compound	symmetry	case	method	remark	HSE06 diffusion barrier for interstitial copper along the most favourable path [eV]
Nd3Si6N11	P-421m	-	a search for hops corrected in HSE06 (with a learned potential, which alone relaxed some or all structures)	here with no correction for the supercell's size	3.26
Zn3(BO3)2	Pnnm	ion: Cu, by: interstitial, directions: 1	HSE06 (on a learned potential's structures, which DFT didn't relax again where its forces were small, with any size correction from that potential's own relaxations, and in HSE06's lattice)	-	1.05
Mg6TiO8	C2/m	-	HSE06 (on a learned potential's structures, which DFT didn't relax again where its forces were small, with any size correction from that potential's own relaxations, and in HSE06's lattice)	-	0.31
WSiO5	P4/n	ion: Cu, by: interstitial, directions: 1	a search for hops corrected in HSE06 (with a learned potential, which alone relaxed some or all structures)	-	0.37
Mn3Ga2O8	C2/m	-	HSE06 (on a learned potential's structures, which DFT didn't relax again where its forces were small, with any size correction from that potential's own relaxations, and in HSE06's lattice)	here with no correction for the supercell's size	0.16
rhombohedral LaAlO3	-	ion: Cu, by: interstitial, directions: 1	a search for hops corrected in HSE06 (with a learned potential, which alone relaxed some or all structures)	here with no correction for the supercell's size	1.06
Mn6Sc2O9	P-31m	ion: Cu, by: interstitial, directions: 1	HSE06 (on a learned potential's structures, which DFT didn't relax again where its forces were small, with any size correction from that potential's own relaxations, and in HSE06's lattice)	-	4.23
Cr2O3	Pbcn	ion: Cu, by: interstitial, directions: 1	a search for hops corrected in HSE06 (with a learned potential, which alone relaxed some or all structures)	-	0.35
alpha-NbO2	I41/a	-	a search for hops corrected in HSE06 (with a learned potential, which alone relaxed some or all structures)	-	0.24
Ca6GeO8	Fm-3m	ion: Cu, by: interstitial, directions: 1	HSE06 (on a learned potential's structures, which DFT didn't relax again where its forces were small, with any size correction from that potential's own relaxations, and in HSE06's lattice)	-	3.51
Ni6V2O9	P-31c	ion: Cu, by: interstitial, directions: 1	a search for hops corrected in HSE06 (with a learned potential, which alone relaxed some or all structures)	-	3.40
double perovskite Sr2CoNbO6	Fm-3m	-	a search for hops corrected in HSE06 (with a learned potential, which alone relaxed some or all structures)	-	1.31
LuAP (LuAlO3)	-	ion: Cu, by: interstitial, directions: 1	a search for hops corrected in HSE06 (with a learned potential, which alone relaxed some or all structures)	-	0.52
NaBaScWO6	F-43m	ion: Cu, by: interstitial, directions: 1	HSE06 (on a learned potential's structures, which DFT didn't relax again where its forces were small, with any size correction from that potential's own relaxations, and in HSE06's lattice)	-	2.44
V3(PO4)2	P21/c	ion: Cu, by: interstitial, directions: 1	HSE06 (on a learned potential's structures, which DFT didn't relax again where its forces were small, with any size correction from that potential's own relaxations, and in HSE06's lattice)	-	2.50
Ca7Sc2O10	Cmcm	-	a search for hops corrected in HSE06 (with a learned potential, which alone relaxed some or all structures)	-	1.62